Calculated properties

Crystal; Functional; Remark; Result
decomposition of surface-bound CH3C(O)CC(CH2)O to surface-bound CH3C(O)CC(CH)O and hydrogen adatom on Mo(110); RPBE//rev-vdW-DF2; -; Ea from the adsorbed reactant 0.99 eV
HCOOH* fragmentation step giving HCO* + OH* on an Ru(0001) slab; r2SCAN+rVV10//rev-vdW-DF2; the same calculation in rev-vdW-DF2 missed its lab check; "Ea from the adsorbed reactant 0.23 eV; transition-state energy relative to the gas-phase reactant -0.79 eV"
decomposition of surface-bound CH2CHCHCH2O to surface-bound CH2CHCHCHO and hydrogen adatom on Rh(111); RPBE//rev-vdW-DF2; -; Ea from the adsorbed reactant 0.27 eV